Simulation summary

[PBEsol+D3(BJ)] InGaSTe (P-6m2), Te-site Sb (SbTe), 1 in 8 (remark: doubtful: it includes the strain energy of another functional's geometry): energy of substitution = 0.88 eV
[r2SCAN] AlB2-type BaGa2 (P6/mmm), neutral Ba vacancy, 24-atom cell: D(E) averaged from about 0.4 eV below to about 0.4 eV above E_F = 0.566 states/eV per atom
[HSE06] In₅Te₆ (C2/m), neutral Te monovacancy (VTe) (site 1 of 2), 33-atom cell, In-rich (remark: doubtful: it includes the strain energy of another functional's geometry): energy of formation = 0.94 eV
[r2SCAN] Rh₃Zn₂Sb (P-3m1): D(E) averaged from about 0.2 eV below to about 0.2 eV above E_F = 0.519 states/eV per atom
[PET-OMAD-S (machine-learned potential)] Cu₃ZnAl₂ (Imma) (remark: without LO-TO splitting): maximum zone-center phonon frequency (no LO-TO splitting) = 338 cm⁻¹
[optB88-vdW] tetragonal lanthanum vanadate (I4₁/amd), vanadium-site Pt (Pt_V), 25% Pt: total spin magnetic moment of the cell = 1 μ_B, largest atomic spin magnetic moment = 0.404 μ_B
[HSE06] Sr₂Fe₂OSe₂F₂ (I4/mmm), (100) facet, 6.0 Å film (remark: doubtful: the result may owe much to the strain of another method's geometry): net magnetic moment μ = 0.82 Bohr magnetons per atom
[PET-OMat-S (machine-learned potential)] Ti4AuC2Sb (P-6m2): bulk elastic modulus = 140 GPa
[PBEsol] InSbTe₄ (C2/m): mean atomic volume = 30.0 Å3/atom
[r2SCAN+SOC] MoPd₂ (Cmcm), (100) facet, 4.1 Å film (remark: doubtful: it includes the strain energy of another functional's geometry): specific surface energy = 2.33 J m⁻²
[PBEsol] CoPdNi₂ (R3m), (11-20) facet, 3.8 Å film: specific surface energy = 2.37 J m⁻²
[HSE03] Zr2Ag3 (I4/mmm): D(E) averaged from about 0.2 eV below to about 0.2 eV above E_F = 0.448 states/eV per atom
[PBEsol] CdAlSbSe (R3m), (11-20) facet, 6.5 Å film: specific surface energy = 0.48 J m⁻²
[PBEsol] Sc₄Y₄As₄Bi₃Sb (R3m): Debye temperature from elastic wave velocities = 280.4 K
[PBEsol] Ag₃Cu₇ (P4/mmm), (110) facet, 8.0 Å film: specific surface energy = 1.47 J m⁻²
[vdW-DF] MgCuAs (P6₃mc), (10-10) facet, 17.7 Å film (remark: doubtful: it includes the strain energy of another functional's geometry): specific surface energy = 0.95 J m⁻²
[PBEsol] Cr₈Co (I4/mmm), (110) facet, 11.9 Å film (remark: doubtful): specific surface energy = 3.56 J m⁻²
[r2SCAN] Ti2MnIr2NiAl2 (P-4m2): D(E) averaged from about 0.4 eV below to about 0.4 eV above E_F = 0.404 states/eV per atom
[SevenNet-0+D3(BJ) (machine-learned potential)] La₂SnI₂ (P-3m1), neutral Sn monovacancy (VSn), 35-atom cell, from the pure elements (remark: doubtful: it relaxed to a cell whose proportions differ from the given one's by over 8%): energy of formation = 2.57 eV
[MACE-MPA-0+D3(BJ) (machine-learned potential)] ordered GaP₀.₅Sb₀.₅ (Cm): formation energy = -0.23 eV per atom
[PBEsol] Ca₂Y₃LuO₈ (Cm): mean atomic volume = 13.7 Å3/atom
[PET-OMat-S (machine-learned potential)] Mg₄Au₂Ag₃ (P-3m1), Ag-site Hg (HgAg) (14-fold site), 1 in 12: energy of substitution = 0.11 eV
[PBEsol] NaLiWO4 (R3) (remark: doubtful: the cell isn't fully relaxed): bulk elastic modulus = 34 GPa
[MS1] SiTe (C2), sheet, 3 layers: E_vac − E_VBM = 4.21 eV